First-principles data

compound; symmetry; method; result
tetragonal VFe₂Co intermetallic; P4/mmm; DFT (r2SCAN); "plasma frequency ωp 4.84 eV; root-mean-square Fermi velocity 3.31 ×10⁵ m/s; ρλ 7.70 ×10⁻¹⁶ Ω m²; lowest free-carrier plasma energy 4.30 eV; maximum plasma energy ħω_p 5.09 eV; ρ0λ along the best axis 7.24 ×10⁻¹⁶ Ω m²"
tetragonal Sn₄SbTe₅; I4/m; r²SCAN+rVV10; "plasma frequency ωp 3.89 eV; root-mean-square Fermi velocity 6.32 ×10⁵ m/s; ρλ 22.9 ×10⁻¹⁶ Ω m²; lowest free-carrier plasma energy 3.85 eV; maximum plasma energy ħω_p 3.91 eV; ρ0λ along the best axis 21.1 ×10⁻¹⁶ Ω m²"
BaIrGeBi; P4/nmm; r²SCAN+rVV10; "plasma frequency ωp 5.21 eV; root-mean-square Fermi velocity 9.36 ×10⁵ m/s; ρλ 22.2 ×10⁻¹⁶ Ω m²; lowest free-carrier plasma energy 0.68 eV; maximum plasma energy ħω_p 6.36 eV; ρ0λ along the best axis 15.1 ×10⁻¹⁶ Ω m²"
orthorhombic La₂Ag₃Ga intermetallic; Imm2; DFT (r2SCAN); "plasma frequency ωp 3.21 eV; root-mean-square Fermi velocity 3.94 ×10⁵ m/s; ρλ 19.9 ×10⁻¹⁶ Ω m²; lowest free-carrier plasma energy 2.58 eV; maximum plasma energy ħω_p 3.66 eV; ρ0λ along the best axis 15.3 ×10⁻¹⁶ Ω m²"
orthorhombic Ba₃Ca₄Au₄ intermetallic; Immm; DFT (r2SCAN); "plasma frequency ωp 2.55 eV; root-mean-square Fermi velocity 3.22 ×10⁵ m/s; ρλ 27.4 ×10⁻¹⁶ Ω m²; lowest free-carrier plasma energy 2.34 eV; maximum plasma energy ħω_p 2.79 eV; ρ0λ along the best axis 22.8 ×10⁻¹⁶ Ω m²"
cubic UMn₂ intermetallic; Fd3̄m; DFT (r2SCAN); "plasma frequency ωp 2.88 eV; root-mean-square Fermi velocity 2.24 ×10⁵ m/s; ρλ 14.9 ×10⁻¹⁶ Ω m²; spin polarization of the current -7 %"
orthorhombic AuSc₇S₅ (gold scandium sulfide); Cmcm; DFT (r2SCAN); "plasma frequency ωp 2.94 eV; root-mean-square Fermi velocity 3.40 ×10⁵ m/s; ρλ 20.7 ×10⁻¹⁶ Ω m²; lowest free-carrier plasma energy 2.05 eV; maximum plasma energy ħω_p 3.72 eV; ρ0λ along the best axis 13.7 ×10⁻¹⁶ Ω m²"
tetragonal YAlGe (yttrium aluminum germanide); I4/mmm; DFT (r2SCAN); "plasma frequency ωp 4.25 eV; root-mean-square Fermi velocity 5.79 ×10⁵ m/s; ρλ 16.8 ×10⁻¹⁶ Ω m²; lowest free-carrier plasma energy 4.24 eV; maximum plasma energy ħω_p 4.25 eV; ρ0λ along the best axis 15.9 ×10⁻¹⁶ Ω m²"
tetragonal Y₂Sc₂Sn₂N (yttrium scandium tin nitride); I4/mmm; DFT (r2SCAN); "plasma frequency ωp 1.85 eV; root-mean-square Fermi velocity 2.25 ×10⁵ m/s; ρλ 39.9 ×10⁻¹⁶ Ω m²; lowest free-carrier plasma energy 1.70 eV; maximum plasma energy ħω_p 1.92 eV; ρ0λ along the best axis 36.4 ×10⁻¹⁶ Ω m²"
RaHfAs2; R-3m; r²SCAN+rVV10; "plasma frequency ωp 1.86 eV; root-mean-square Fermi velocity 5.22 ×10⁵ m/s; ρλ 76.2 ×10⁻¹⁶ Ω m²; lowest free-carrier plasma energy 1.78 eV; maximum plasma energy ħω_p 1.90 eV; ρ0λ along the best axis 72.5 ×10⁻¹⁶ Ω m²"
La3Y4Te8; C2/m; r²SCAN+rVV10; "plasma frequency ωp 3.52 eV; root-mean-square Fermi velocity 5.78 ×10⁵ m/s; ρλ 24.5 ×10⁻¹⁶ Ω m²; lowest free-carrier plasma energy 3.46 eV; maximum plasma energy ħω_p 3.59 eV; ρ0λ along the best axis 23.6 ×10⁻¹⁶ Ω m²"
hexagonal MgMn₃Ru₃P₄ (magnesium manganese ruthenium phosphide); P6̄m2; DFT (r2SCAN); "plasma frequency ωp 2.13 eV; root-mean-square Fermi velocity 2.09 ×10⁵ m/s; ρλ 27.3 ×10⁻¹⁶ Ω m²; lowest free-carrier plasma energy 1.89 eV; maximum plasma energy ħω_p 2.55 eV; ρ0λ along the best axis 21.1 ×10⁻¹⁶ Ω m²"
monoclinic LaAuZn₁₁ intermetallic; C2/m; DFT (r2SCAN); "plasma frequency ωp 5.21 eV; root-mean-square Fermi velocity 8.33 ×10⁵ m/s; ρλ 16.0 ×10⁻¹⁶ Ω m²; lowest free-carrier plasma energy 4.32 eV; maximum plasma energy ħω_p 6.22 eV; ρ0λ along the best axis 12.1 ×10⁻¹⁶ Ω m²"
monoclinic Sc₂FeCoGa₄ intermetallic; Pm; DFT (r2SCAN); "plasma frequency ωp 1.84 eV; root-mean-square Fermi velocity 2.21 ×10⁵ m/s; ρλ 35.7 ×10⁻¹⁶ Ω m²; lowest free-carrier plasma energy 1.16 eV; maximum plasma energy ħω_p 2.69 eV; ρ0λ along the best axis 17.5 ×10⁻¹⁶ Ω m²"
La8Bi4AsTe3; R-3m; r²SCAN+rVV10; "plasma frequency ωp 3.36 eV; root-mean-square Fermi velocity 6.07 ×10⁵ m/s; ρλ 27.0 ×10⁻¹⁶ Ω m²; lowest free-carrier plasma energy 3.33 eV; maximum plasma energy ħω_p 3.44 eV; ρ0λ along the best axis 26.2 ×10⁻¹⁶ Ω m²"
Y2NiPd; Pmc21; DFT (r2SCAN); "plasma frequency ωp 3.61 eV; root-mean-square Fermi velocity 3.81 ×10⁵ m/s; ρλ 15.2 ×10⁻¹⁶ Ω m²; lowest free-carrier plasma energy 2.89 eV; maximum plasma energy ħω_p 4.05 eV; ρ0λ along the best axis 12.7 ×10⁻¹⁶ Ω m²"
rhombohedral Mn₃Co₂ intermetallic; R3̄m; DFT (r2SCAN); "plasma frequency ωp 2.61 eV; root-mean-square Fermi velocity 2.07 ×10⁵ m/s; ρλ 16.9 ×10⁻¹⁶ Ω m²; lowest free-carrier plasma energy 2.24 eV; maximum plasma energy ħω_p 2.78 eV; ρ0λ along the best axis 15.6 ×10⁻¹⁶ Ω m²"
Mn2Ir; Pnma; DFT (r2SCAN); "plasma frequency ωp 2.94 eV; root-mean-square Fermi velocity 2.64 ×10⁵ m/s; ρλ 16.8 ×10⁻¹⁶ Ω m²; lowest free-carrier plasma energy 2.30 eV; maximum plasma energy ħω_p 3.75 eV; ρ0λ along the best axis 11.2 ×10⁻¹⁶ Ω m²"
orthorhombic MnAu₈In₂ intermetallic; Immm; DFT (r2SCAN); "plasma frequency ωp 6.33 eV; root-mean-square Fermi velocity 9.33 ×10⁵ m/s; ρλ 12.1 ×10⁻¹⁶ Ω m²; lowest free-carrier plasma energy 6.01 eV; maximum plasma energy ħω_p 6.60 eV; ρ0λ along the best axis 11.7 ×10⁻¹⁶ Ω m²"
Y2AuSi; P21/m; DFT (r2SCAN); "plasma frequency ωp 3.00 eV; root-mean-square Fermi velocity 3.32 ×10⁵ m/s; ρλ 19.7 ×10⁻¹⁶ Ω m²; lowest free-carrier plasma energy 1.89 eV; maximum plasma energy ħω_p 4.27 eV; ρ0λ along the best axis 10.6 ×10⁻¹⁶ Ω m²"
tetragonal YPd₂GeSi; I4mm; DFT (r2SCAN); "plasma frequency ωp 5.49 eV; root-mean-square Fermi velocity 6.82 ×10⁵ m/s; ρλ 11.4 ×10⁻¹⁶ Ω m²; lowest free-carrier plasma energy 4.65 eV; maximum plasma energy ħω_p 6.87 eV; ρ0λ along the best axis 7.70 ×10⁻¹⁶ Ω m²"
rhombohedral ScHCl; R3̄m; r²SCAN+rVV10; "plasma frequency ωp 1.39 eV; root-mean-square Fermi velocity 2.23 ×10⁵ m/s; ρλ 67.4 ×10⁻¹⁶ Ω m²; lowest free-carrier plasma energy 0.15 eV; maximum plasma energy ħω_p 1.70 eV; ρ0λ along the best axis 45.4 ×10⁻¹⁶ Ω m²"
rhombohedral ZnSbF₆; R3̄; DFT (r2SCAN); "plasma frequency ωp 2.10 eV; root-mean-square Fermi velocity 2.85 ×10⁵ m/s; ρλ 32.9 ×10⁻¹⁶ Ω m²; lowest free-carrier plasma energy 1.96 eV; maximum plasma energy ħω_p 2.35 eV; ρ0λ along the best axis 26.7 ×10⁻¹⁶ Ω m²"
NiAuZn2; I4/mmm; DFT (r2SCAN); "plasma frequency ωp 7.28 eV; root-mean-square Fermi velocity 9.42 ×10⁵ m/s; ρλ 9.64 ×10⁻¹⁶ Ω m²; lowest free-carrier plasma energy 6.28 eV; maximum plasma energy ħω_p 8.94 eV; ρ0λ along the best axis 6.60 ×10⁻¹⁶ Ω m²"